{"compound": "YAl3N4", "space_group": "Cm", "system": "point defect La_Y, an ordered alloy", "method": "DD-RSH-CAM", "remark": "a charge may not be stable; the carriers may be the host's own", "q_max (stable charge states) [e]": 2}
{"compound": "α-cristobalite SiO2(101) with 4.9 single silanols per nm²", "system": "reaction O-SiCl3* + H2O → O-SiCl2(OH)* + HCl (co-reactant's ligand exchange; following O-H* + SiCl4 → O-SiCl3* + HCl; the grafted Si is bonded to one O of the surface), 1.63 nm² cell", "method": "r2SCAN+rVV10", "Si–O distance for the bond formed in the reaction, in the product [angstrom]": 1.62, "H–O distance for the bond formed in the reaction, in the product [angstrom]": 0.97}
{"compound": "Σ7 (111) twist grain boundary in diamond-cubic Ge", "method": "r²SCAN", "remark": "from thin grains and few k-points, so it can be tenths of an eV off; may depend on the cell's size", "highest occupied eigenvalue relative to the bulk VBM [eV]": -0.01, "lowest empty level relative to the bottom of the bulk conduction band [eV]": -0.06}
{"compound": "reaction CCHCHCCCH2CC* + O* → CCHCHCCCHCC* + OH* on the Ir(211) surface", "method": "r2SCAN+rVV10//rev-vdW-DF2", "remark": "the same calculation in rev-vdW-DF2 missed its lab check", "barrier height from the separately adsorbed reactants [eV]": 1.74}
{"compound": "zinc blende AlN with compensating vacancies on 2.08% of the cation sites and compensating vacancies on 2.08% of the N sites", "system": "stress-free, Al47N47 cell", "method": "r2SCAN+rVV10", "remark": "not checked against measurements", "energy difference from the wurtzite phase, E − E_wurtzite [meV per formula unit]": 62.7}
{"compound": "amorphous HfO2 with 6.7 OH per nm²", "system": "intact adsorbed AlMe3, coverage 0.84 per nm²", "method": "r2SCAN on r2SCAN+rVV10 geometries", "remark": "one small patch, and a learned potential made the glass; a bond of the surface opens", "adsorbate-induced VL shift vs. the surface before adsorption [eV]": 0.56}
{"compound": "Si0.5Ge0.5(100)-(2×1) with Cl-capped dimers (one Cl per dimer atom) and adsorbed XeF2", "system": "coverage 0.82 per nm², reacted: split into Xe (unbound), F (on Ge and Si) and F (on Si), 2 Xe-F bonds opened", "method": "ωB97M-V//r2SCAN+rVV10", "remark": "not checked against measurements; one random arrangement of the alloy; other products may be lower", "reactive adsorption energy relative to the gas-phase molecule (negative = exothermic) [eV]": -5.62}
{"compound": "InGaZnO4 quenched into the amorphous state at 270 K ps⁻¹", "system": "Ga atom (neighbours O at 1.83, 1.88 and 1.96 Å; H at 1.52 Å; nearest metal In at 3.08 Å; 1.52 Å from the defect) at an O vacancy holding two H (charge 0; as two H on metals; the missing O was bonded to 2 In and 1 Ga; nearest metals Ga at 1.8 Å, In at 2.3 Å, Zn at 2.8 Å, In at 2.9 Å and Zn at 3.5 Å)", "method": "LAK on r2SCAN geometries", "remark": "such values missed their lab check; a learned potential made the glass; includes a lasting rearrangement of the glass", "⁷¹Ga quadrupole coupling C_Q (eQV_zz/h) [MHz]": -40.2, "asymmetry parameter of the nuclear quadrupole interaction": 0.66}